Within r²SCAN+rVV10, the (11-20) surface of CdS in P63mc (ending in CdS over CdS) is found to have an outer atoms move out from slab middle (Cd) of -0.46 Å and an outer atoms move out from slab middle (S) of 0.16 Å.